- AlH₃ in Fd3̄m: r2SCAN meta-GGA Vzz at the Al nucleus 0.065 ×10²¹ V/m², electric field gradient asymmetry η at the aluminum nucleus 0.00, Al quadrupolar coupling constant CQ (absolute value) 0.231 MHz, highest pure quadrupole resonance frequency of aluminum 0.069 MHz, Vzz at the H nucleus 1.28 ×10²¹ V/m², electric field gradient asymmetry η at the hydrogen nucleus 0.19
- CuIn₅Te₈ in C2: r²SCAN+rVV10 shortest Cu–Te bond length 2.58 Å, shortest In–Te bond length 2.78 Å